crystal  space group  system  method  result  measured
Bi2 Cd1 Se4  -  nanosheet, in the unit cell of PbBi2Se4  DFT-PBEsol  conduction band minimum below the vacuum level 5.20 eV  -
cubic O4 S1 Zn1  #216  -  DFT-PBEsol  cell length a 7.788 Å; ρ_calc 2.270 g/cm3; mean nearest-neighbor separation 1.541 Å; shortest bond length from O to its first coordination sphere 1.468 Å; distance from oxygen to the furthest atom in its first coordination sphere 1.468 Å  O4 S1 Zn1 (orthorhombic, Pnma): density 3.8 g/cm³ (298 K)
hexagonal Be1 N2 Pb1  #187  -  DFT (LDA)  ⟨vF⟩ 2.148 10⁵ m/s  -
hexagonal B4 Cr1 Mo1  #191  uniaxial strain ∥ [1-100]: +0.75%  DFT-PBE  average Poisson strain -0.185 %  -
monoclinic Al3 Fe1 O8 Sr2  #4  -  PBE+U  average volume per atom 14.6 Å3/atom  -
orthorhombic N2 O3 Ti3  #36  +0.8% isotropic strain within the (001) plane  PET-OMat-S (machine-learned potential)  average volume per atom 11.9 Å3/atom  -
Bi4 Sb2 Te9  -  nanosheet, biaxial strain ε∥ = +1%  DFT-PBEsol  VBM depth below vacuum 5.22 eV  -
trigonal C1 Si5  #156  -  DFT (LDA)  average volume per atom 16.1 Å3/atom  -